Simulation summary

crystal  symmetry  case  theory  result
LaPtIn  P6̄2m, hexagonal  (101̄0) surface, 20.2 Å film  GGA-PBE  N(E) within ~0.2 eV of EF 0.763 states/eV per atom
Si₈CGe₇  Amm2, orthorhombic  antimony at the germanium position (Sb_Ge) (site 2 of 4), 7.14% Sb  GGA-PBE  N(E) within ~0.4 eV of EF 0.072 states/eV per atom